Simulation summary

Compound; Symmetry; System; Theory; Remark; Maximum zone-center phonon frequency (no LO-TO splitting) [1/cm]; experiment
MgTlO6Br; P312; -; DFT (PBEsol); without LO-TO splitting; 609; -
Co₄NiCu₅; Cm, #8; -; EAM (force field); without LO-TO splitting; 294; -
Ag2ZnI4; Aem2; -; GFN1-xTB (tight binding); without LO-TO splitting; 179; -
TaZnGa₂; P4/mmm, #123; -; MACE-MPA-0 (machine-learned potential); without LO-TO splitting; 210; -
CaCu₂Ga; R3̄m, #166; -; DFT (PBEsol); without LO-TO splitting; 240; -
Ni₄Cu₅; I4/mmm, #139; -; DFT (PBEsol); without LO-TO splitting; 267; -
MgPd5In2; I4/mmm; -; PET-MAD-S 1.6 (machine-learned potential); without LO-TO splitting; 269; -
ZrV6Mn2; C2/m; -; PET-OMat-S (machine-learned potential); without LO-TO splitting; 296; -
MgPb₃TeSe₃; Pm, #6; -; PET-OMAD-S (machine-learned potential); without LO-TO splitting; 191; -
Mg2GaAl2; P2/m; -; hybrid DFT (HSE06); without LO-TO splitting; 354; -
K₂Cu₂CrTe₄; C2/m, #12; -; PET-OMat-S (machine-learned potential); without LO-TO splitting; 208; -
Y₆SiGe₅; C2, #5; -; SevenNet-l3i5 (machine-learned potential); without LO-TO splitting; 260; -
Fe2Ga2O5; P-3m1; -; rVV10; without LO-TO splitting; 619; -
C₂H₆N₁₀S₂; P1̄, #2; at 3 GPa; rVV10; without LO-TO splitting; 3078; -
4H-germanium carbide; -; -1.5% uniaxial deformation along [0001]; DFT (PBEsol); without LO-TO splitting; 792; -
V₂TiZr₂N₅; R3m, #160; -; MACE-MPA-0 (machine-learned potential); without LO-TO splitting; 497; -
Mn₄PtPd₂Ni₃; P4mm, #99; -; DFT (PBEsol); without LO-TO splitting; 255; -
Mg2TiGeO6; C2/m; -; MACE-MPA-0 (machine-learned potential); without LO-TO splitting; 676; -
AgSbO; Pnma, #62; -; DFT (PBEsol); without LO-TO splitting; 585; -
C28H30O2S2; P-1; at 2 GPa; rVV10; "doubtful: the cell isn't fully relaxed; without LO-TO splitting"; 3136; -
Mn₂Fe₂PtNi₃; I4mm, #107; -; DFT (PBEsol); without LO-TO splitting; 286; -
AgAl3P2Se2; P-4m2; -; PET-OMat-S (machine-learned potential); without LO-TO splitting; 440; -
Li₄UO₅; I4/m, #87; under biaxial strain of +2.25% in the (001) plane; MACE-MPA-0 (machine-learned potential); without LO-TO splitting; 684; -
Zr8NiPdGa2; P422; -; DFT (PBEsol); without LO-TO splitting; 237; -
Fe2Pt3Ni7; C2/m; -; SevenNet-l3i5 (machine-learned potential); without LO-TO splitting; 251; -
Cd₅CrNi₂O₈; P4/mmm, #123; -; SevenNet-0 (machine-learned potential); without LO-TO splitting; 457; -
PtRhNiAl₃; P4mm, #99; -; hybrid DFT (HSE06); without LO-TO splitting; 381; -
rocksalt niobium carbide; Fm3̄m, #225; -; optB88-vdW; without LO-TO splitting; 518; zone-centre TO phonon 17 THz, or 567 cm⁻¹ (zone-centre optical mode, TO and LO not distinguished)
RhTi₄Al₅; P4/mmm, #123; -; hybrid DFT (HSE06); without LO-TO splitting; 359; -
C₈H₄N₂Se₂; P2₁/c, #14; at 0.5 GPa; rVV10; without LO-TO splitting; 3129; -
Zr2PdAg3Al2; P3m1; -; MACE-MPA-0 (machine-learned potential); without LO-TO splitting; 285; -
Ag₄Pt; R3̄m, #166; -; DFT (r2SCAN); without LO-TO splitting; 168; -